In2GaAlO6 [Cm], +1% biaxial strain in the (010) plane by DFT-r2SCAN (remark: doubtful) => hole effective mass (harmonic mean over directions) 3.388 m0
RuPtP [F-43m] by PET-OMAD-S (machine-learned potential) => formation enthalpy -0.52 eV/atom
RbBaRhF₆ [F4̄3m, no. 216] by PBEsol+DMFT => largest long-lived d-shell local moment in the paramagnetic state 0.000 μ_B, instantaneous d-shell moment (maximum over sites) 0.808 μ_B
Ti₂Ag₂CoCuAl₂ [P4̄m2, no. 115], using the Ti₂Rh₂CoCuAl₂ cell parameters by DFT-PBEsol => average distance from each atom to its closest neighbor 2.573 Å, mean Ag-site bond distance (CN = 8) 2.588 Å